{"formula": "orthorhombic BWO", "sg": "Aea2", "case": "under 4 GPa pressure", "xc": "DD-PBE0+SOC", "calculated minimum direct band gap [eV]": 3.109}
{"formula": "trigonal BaPbWO6", "sg": "P312", "xc": "DFT-HSE06", "calculated bandgap energy [eV]": 2.64}
{"formula": "tetragonal TaNbCo4Al6", "sg": "I4/mmm", "case": "ε_biax = +1% in the (100) plane", "xc": "DFT-r2SCAN", "cell length c [Å]": 19.61, "density ρ [g/cc]": 7.064, "mean nearest-neighbour distance [Å]": 2.507, "min. Co–1NN distance [Å]": 2.438, "longest Co–neighbour distance in the first coordination sphere [Å]": 2.482, "out-of-plane strain ε⊥ for the (100) orientation [%]": -0.760}
{"formula": "KBrCl2", "sg": "R-3m", "xc": "PET-MAD-S 1.6 (machine-learned potential)", "lowest zone-center optical phonon frequency (negative if imaginary) [cm^-1]": 61.69}